Calculations on a Ga atom (bonded to 4 O; 3.64 Å from the defect) at an O vacancy holding two H (charge +2; as one H on metal and a hydroxyl; the missing O was bonded to 2 In and 2 Zn; nearest metals In at 1.9 Å, In at 2.1 Å, Zn at 2.4 Å, Zn at 3.1 Å and Ga at 3.6 Å) in low-density a-InGaZnO₄ (ρ = 5.53 g/cm³) with r2SCAN (remark: such values missed their lab check; a learned potential made the glass) yield a quadrupole coupling C_Q of ⁷¹Ga of -24.2 MHz and a field-gradient asymmetry η of 0.39.
With ωB97M-V/C-PCM//B3LYP-D4 with no outer waters, we obtain for the binding of the C₆H₄N₃⁻ anion to [Ru(H₂O)₆]²⁺ yielding [Ru(C₆H₄N₃)(H₂O)₅]⁺ + H₂O in water (ligand, in any protonation state: benzotriazole) (remark: the same calculation in ωB97M-V/SMD missed its lab check) a log10 of the binding constant at 25 °C of 17.5.